Computed values

Li2AuSn2 (I4_1/amd), r2SCAN structure
functional: DFT (r2SCAN)
ballistic conductance per unit area across the (001) plane: 0.322 ×10¹⁵ S/m²
ballistic conductance per unit area across the (100) plane: 0.421 ×10¹⁵ S/m²
ballistic conductance per unit area across the (110) plane: 0.424 ×10¹⁵ S/m²
ballistic conductance per unit area across the (101) plane: 0.419 ×10¹⁵ S/m²
ballistic conductance per unit area across the (111) plane: 0.422 ×10¹⁵ S/m²

Hf3Cu4Ge2 (P-62m), r2SCAN structure
functional: DFT (PBEsol)
ballistic conductance per unit area across the (0001) plane: 0.226 ×10¹⁵ S/m²
ballistic conductance per unit area across the (10-10) plane: 0.252 ×10¹⁵ S/m²
ballistic conductance per unit area across the (11-20) plane: 0.247 ×10¹⁵ S/m²
ballistic conductance per unit area across the (10-11) plane: 0.254 ×10¹⁵ S/m²

ScIr3Si7 (R-3c), r2SCAN structure
functional: r2SCAN with spin–orbit coupling
remark: its Fermi surface is small, so slight doping could change this greatly
ballistic conductance per unit area across the (0001) plane: 0.0232 ×10¹⁵ S/m²
ballistic conductance per unit area across the (10-10) plane: 0.0295 ×10¹⁵ S/m²
ballistic conductance per unit area across the (11-20) plane: 0.0294 ×10¹⁵ S/m²
ballistic conductance per unit area across the (10-11) plane: 0.0299 ×10¹⁵ S/m²

Mg2Ni3Si Laves phase
functional: RPBE
remark: not checked against measurements
ballistic conductance per unit area across the (0001) plane: 0.647 ×10¹⁵ S/m²
ballistic conductance per unit area across the (10-10) plane: 0.322 ×10¹⁵ S/m²
ballistic conductance per unit area across the (11-20) plane: 0.316 ×10¹⁵ S/m²
ballistic conductance per unit area across the (10-11) plane: 0.342 ×10¹⁵ S/m²
orientation-averaged ballistic conductance per unit area: 0.436 ×10¹⁵ S/m²

LaPt (Cmcm), r2SCAN structure, axes a < c < b
functional: DFT (PBEsol)
ballistic conductance per unit area across the (001) plane: 0.778 ×10¹⁵ S/m²
ballistic conductance per unit area across the (100) plane: 0.610 ×10¹⁵ S/m²
ballistic conductance per unit area across the (010) plane: 0.532 ×10¹⁵ S/m²
ballistic conductance per unit area across the (110) plane: 0.620 ×10¹⁵ S/m²
ballistic conductance per unit area across the (101) plane: 0.727 ×10¹⁵ S/m²
ballistic conductance per unit area across the (011) plane: 0.745 ×10¹⁵ S/m²

CaRhIn (Pnma), r2SCAN structure, axes b < a < c
functional: DFT (r2SCAN)
ballistic conductance per unit area across the (001) plane: 0.468 ×10¹⁵ S/m²
ballistic conductance per unit area across the (100) plane: 0.442 ×10¹⁵ S/m²
ballistic conductance per unit area across the (010) plane: 0.514 ×10¹⁵ S/m²
ballistic conductance per unit area across the (110) plane: 0.534 ×10¹⁵ S/m²
ballistic conductance per unit area across the (101) plane: 0.443 ×10¹⁵ S/m²
ballistic conductance per unit area across the (011) plane: 0.527 ×10¹⁵ S/m²

Lu2AlSi2 (Immm), r2SCAN structure, axes a < b < c
functional: r2SCAN with spin–orbit coupling
ballistic conductance per unit area across the (001) plane: 0.332 ×10¹⁵ S/m²
ballistic conductance per unit area across the (100) plane: 0.444 ×10¹⁵ S/m²
ballistic conductance per unit area across the (010) plane: 0.649 ×10¹⁵ S/m²
ballistic conductance per unit area across the (110) plane: 0.528 ×10¹⁵ S/m²
ballistic conductance per unit area across the (101) plane: 0.433 ×10¹⁵ S/m²
ballistic conductance per unit area across the (011) plane: 0.583 ×10¹⁵ S/m²

Pd2In (Pnma), r2SCAN structure, axes b < a < c
functional: DFT (PBEsol)
ballistic conductance per unit area across the (111) plane: 0.581 ×10¹⁵ S/m²

CrB-type TaB
functional: LAK
remark: not checked against measurements
ballistic conductance per unit area across the (111) plane: 0.490 ×10¹⁵ S/m²
orientation-averaged ballistic conductance per unit area: 0.510 ×10¹⁵ S/m²

Zr2CuSi4 (Cmcm), r2SCAN structure, axes c < a < b
functional: hybrid DFT (HSE06)
ballistic conductance per unit area across the (111) plane: 0.335 ×10¹⁵ S/m²

BaAlGeF (P4/nmm), r2SCAN structure
functional: DFT (PBEsol)
ballistic conductance per unit area across the (001) plane: 0.00634 ×10¹⁵ S/m²
ballistic conductance per unit area across the (100) plane: 0.133 ×10¹⁵ S/m²
ballistic conductance per unit area across the (110) plane: 0.139 ×10¹⁵ S/m²
ballistic conductance per unit area across the (101) plane: 0.122 ×10¹⁵ S/m²
ballistic conductance per unit area across the (111) plane: 0.133 ×10¹⁵ S/m²

hexagonal Pd2Si
functional: RPBE
remark: not checked against measurements
ballistic conductance per unit area across the (0001) plane: 0.484 ×10¹⁵ S/m²
ballistic conductance per unit area across the (10-10) plane: 0.358 ×10¹⁵ S/m²
ballistic conductance per unit area across the (11-20) plane: 0.366 ×10¹⁵ S/m²
ballistic conductance per unit area across the (10-11) plane: 0.445 ×10¹⁵ S/m²
orientation-averaged ballistic conductance per unit area: 0.402 ×10¹⁵ S/m²

ReBe2 (P6_3/mmc)
functional: RPBE
remark: not checked against measurements
ballistic conductance per unit area across the (0001) plane: 0.862 ×10¹⁵ S/m²
ballistic conductance per unit area across the (10-10) plane: 0.698 ×10¹⁵ S/m²
ballistic conductance per unit area across the (11-20) plane: 0.698 ×10¹⁵ S/m²
ballistic conductance per unit area across the (10-11) plane: 0.754 ×10¹⁵ S/m²
orientation-averaged ballistic conductance per unit area: 0.773 ×10¹⁵ S/m²

NbNiTe5 (Cmcm), r2SCAN structure, axes a < b < c
functional: hybrid DFT (HSE06)
remark: without dispersion, so weakly bound layers or chains may lie too far apart
ballistic conductance per unit area across the (111) plane: 0.270 ×10¹⁵ S/m²

Al2CuMg (Cmcm)
functional: RPBE
remark: not checked against measurements
ballistic conductance per unit area across the (001) plane: 0.657 ×10¹⁵ S/m²
ballistic conductance per unit area across the (100) plane: 0.615 ×10¹⁵ S/m²
ballistic conductance per unit area across the (010) plane: 0.484 ×10¹⁵ S/m²
ballistic conductance per unit area across the (110) plane: 0.610 ×10¹⁵ S/m²
ballistic conductance per unit area across the (101) plane: 0.661 ×10¹⁵ S/m²
ballistic conductance per unit area across the (011) plane: 0.628 ×10¹⁵ S/m²

γ-Nb4N3, r2SCAN structure
functional: hybrid DFT (HSE06)
ballistic conductance per unit area across the (001) plane: 0.532 ×10¹⁵ S/m²
ballistic conductance per unit area across the (100) plane: 0.750 ×10¹⁵ S/m²
ballistic conductance per unit area across the (110) plane: 0.713 ×10¹⁵ S/m²
ballistic conductance per unit area across the (101) plane: 0.741 ×10¹⁵ S/m²
ballistic conductance per unit area across the (111) plane: 0.722 ×10¹⁵ S/m²

Nb2B3 (Cmcm)
functional: r2SCAN with spin–orbit coupling
remark: not checked against measurements
ballistic conductance per unit area across the (001) plane: 0.805 ×10¹⁵ S/m²
ballistic conductance per unit area across the (100) plane: 0.708 ×10¹⁵ S/m²
ballistic conductance per unit area across the (010) plane: 0.558 ×10¹⁵ S/m²
ballistic conductance per unit area across the (110) plane: 0.705 ×10¹⁵ S/m²
ballistic conductance per unit area across the (101) plane: 0.729 ×10¹⁵ S/m²
ballistic conductance per unit area across the (011) plane: 0.802 ×10¹⁵ S/m²

SrCu (P6_3/mmc), r2SCAN structure
functional: hybrid DFT (HSE06)
remark: without dispersion, so weakly bound layers or chains may lie too far apart
ballistic conductance per unit area across the (0001) plane: 0.342 ×10¹⁵ S/m²
ballistic conductance per unit area across the (10-10) plane: 0.363 ×10¹⁵ S/m²
ballistic conductance per unit area across the (11-20) plane: 0.360 ×10¹⁵ S/m²
ballistic conductance per unit area across the (10-11) plane: 0.370 ×10¹⁵ S/m²

L21 Rh2CuSn, r2SCAN structure
functional: LAK
ballistic conductance per unit area across the (001) plane: 0.588 ×10¹⁵ S/m²
ballistic conductance per unit area across the (110) plane: 0.540 ×10¹⁵ S/m²
ballistic conductance per unit area across the (111) plane: 0.559 ×10¹⁵ S/m²

C15 HfW2, r2SCAN structure
functional: LAK
ballistic conductance per unit area across the (001) plane: 0.419 ×10¹⁵ S/m²
ballistic conductance per unit area across the (110) plane: 0.430 ×10¹⁵ S/m²
ballistic conductance per unit area across the (111) plane: 0.432 ×10¹⁵ S/m²

Pd3Tl2S2 (R-3m), r2SCAN structure
functional: hybrid DFT (HSE06)
ballistic conductance per unit area across the (0001) plane: 0.265 ×10¹⁵ S/m²
ballistic conductance per unit area across the (10-10) plane: 0.307 ×10¹⁵ S/m²
ballistic conductance per unit area across the (11-20) plane: 0.304 ×10¹⁵ S/m²
ballistic conductance per unit area across the (10-11) plane: 0.299 ×10¹⁵ S/m²

LiAuSn (P63/mmc), r2SCAN structure
functional: DFT (PBEsol)
ballistic conductance per unit area across the (0001) plane: 0.648 ×10¹⁵ S/m²
ballistic conductance per unit area across the (10-10) plane: 0.484 ×10¹⁵ S/m²
ballistic conductance per unit area across the (11-20) plane: 0.484 ×10¹⁵ S/m²
ballistic conductance per unit area across the (10-11) plane: 0.579 ×10¹⁵ S/m²

YRuB2 (Pnma), r2SCAN structure, axes b < a < c
functional: LAK
ballistic conductance per unit area across the (111) plane: 0.347 ×10¹⁵ S/m²

YPb2 (Cmcm), r2SCAN structure, axes c < a < b
functional: DFT (r2SCAN)
ballistic conductance per unit area across the (111) plane: 0.512 ×10¹⁵ S/m²

La2Rh7 (R-3m), r2SCAN structure
functional: LAK
ballistic conductance per unit area across the (0001) plane: 0.385 ×10¹⁵ S/m²
ballistic conductance per unit area across the (10-10) plane: 0.620 ×10¹⁵ S/m²
ballistic conductance per unit area across the (11-20) plane: 0.636 ×10¹⁵ S/m²
ballistic conductance per unit area across the (10-11) plane: 0.618 ×10¹⁵ S/m²

LiNi2Sn (Fm-3m)
functional: DFT (r2SCAN)
remark: not checked against measurements; the lattice has imaginary phonons at 295 K in one or more functionals
ballistic conductance per unit area across the (001) plane: 1.00 ×10¹⁵ S/m²
ballistic conductance per unit area across the (110) plane: 1.02 ×10¹⁵ S/m²
ballistic conductance per unit area across the (111) plane: 1.05 ×10¹⁵ S/m²
orientation-averaged ballistic conductance per unit area: 1.02 ×10¹⁵ S/m²

TlCuSe2 (I-42d), r2SCAN structure
functional: DFT (PBEsol)
remark: its Fermi surface is small, so slight doping could change this greatly; it has a gap, or nearly one, in some functional, so may be no metal
ballistic conductance per unit area across the (001) plane: 0.0178 ×10¹⁵ S/m²
ballistic conductance per unit area across the (100) plane: 0.0186 ×10¹⁵ S/m²
ballistic conductance per unit area across the (110) plane: 0.0187 ×10¹⁵ S/m²
ballistic conductance per unit area across the (101) plane: 0.0190 ×10¹⁵ S/m²
ballistic conductance per unit area across the (111) plane: 0.0190 ×10¹⁵ S/m²

A15 Mo3Sn (Pm-3n)
functional: DFT (PBEsol)
remark: not checked against measurements
ballistic conductance per unit area across the (001) plane: 0.780 ×10¹⁵ S/m²
ballistic conductance per unit area across the (110) plane: 0.759 ×10¹⁵ S/m²
ballistic conductance per unit area across the (111) plane: 0.758 ×10¹⁵ S/m²
orientation-averaged ballistic conductance per unit area: 0.767 ×10¹⁵ S/m²

epsilon-ZrH2, r2SCAN structure
functional: DFT (PBEsol)
ballistic conductance per unit area across the (001) plane: 0.412 ×10¹⁵ S/m²
ballistic conductance per unit area across the (100) plane: 0.392 ×10¹⁵ S/m²
ballistic conductance per unit area across the (110) plane: 0.377 ×10¹⁵ S/m²
ballistic conductance per unit area across the (101) plane: 0.399 ×10¹⁵ S/m²
ballistic conductance per unit area across the (111) plane: 0.391 ×10¹⁵ S/m²

SrCu2Ga (R-3m), r2SCAN structure
functional: DFT (r2SCAN)
ballistic conductance per unit area across the (0001) plane: 0.235 ×10¹⁵ S/m²
ballistic conductance per unit area across the (10-10) plane: 0.740 ×10¹⁵ S/m²
ballistic conductance per unit area across the (11-20) plane: 0.726 ×10¹⁵ S/m²
ballistic conductance per unit area across the (10-11) plane: 0.723 ×10¹⁵ S/m²

HfCo6Ge6 (P6/mmm), r2SCAN structure
functional: r2SCAN with spin–orbit coupling
ballistic conductance per unit area across the (0001) plane: 0.711 ×10¹⁵ S/m²
ballistic conductance per unit area across the (10-10) plane: 0.295 ×10¹⁵ S/m²
ballistic conductance per unit area across the (11-20) plane: 0.301 ×10¹⁵ S/m²
ballistic conductance per unit area across the (10-11) plane: 0.438 ×10¹⁵ S/m²

D0a TaNi3, r2SCAN structure, axes a < c < b
functional: DFT (r2SCAN)
ballistic conductance per unit area across the (111) plane: 0.544 ×10¹⁵ S/m²